WC run on InAlSb2 in P3m1, (0001) biaxial strain, ε = -1.5% finished: hole conductivity effective mass (directional harmonic mean) = 0.100 m_0
DFT-PBEsol run on TiGeSiO6 in P2, -3.6% axial strain along [001] at fixed cross-section finished: hole conductivity effective mass (directional harmonic mean) = 2.345 m_0, strain energy per atom = 9.684 meV per atom, uniaxial tensile stress (negative in compression) = -4.773 GPa
DFT (r2SCAN) run on Ba2PbHfO6 in P4/mmm (remark: doubtful) finished: hole conductivity effective mass (directional harmonic mean) = 1.244 m_0
DFT-PBE run on LiAgBrI in R3m (remark: doubtful) finished: hole conductivity effective mass (directional harmonic mean) = 0.885 m_0
DFT-PBE run on Pb4SeTe3 in R3m finished: hole conductivity effective mass (directional harmonic mean) = 0.454 m_0
DFT-PBE run on Sr3FeIrO6 in R-3c (remark: doubtful: the gap is so narrow that the bands may be inverted) finished: hole conductivity effective mass (directional harmonic mean) = 0.481 m_0
PBE+D3(BJ) run on AlGaAsP in Pmm2, (010) biaxial strain, ε = +2.4% finished: hole conductivity effective mass (directional harmonic mean) = 0.211 m_0
LDA+SOC run on cubic perovskite NaTaO3 (remark: doubtful) finished: hole conductivity effective mass (directional harmonic mean) = 1.597 m_0
WC run on Sc2BiSbSe4Te2, sheet, +1% equibiaxial in-plane strain finished: hole conductivity effective mass (directional harmonic mean) = 0.400 m_0
DFT-PBEsol run on KLiTaNbO6 in R3 (remark: doubtful) finished: hole conductivity effective mass (directional harmonic mean) = 1.923 m_0
DFT (LDA) run on ScIn2GaO6 in R3, (0001) biaxial strain, ε = +2% finished: hole conductivity effective mass (directional harmonic mean) = 1.686 m_0, strain energy per atom = 10.40 meV per atom, mean in-plane stress σ∥ (positive = tensile) = 7.119 GPa
DFT (r2SCAN) run on HfSnSi2O8 in I-4m2 finished: hole conductivity effective mass (directional harmonic mean) = 2.342 m_0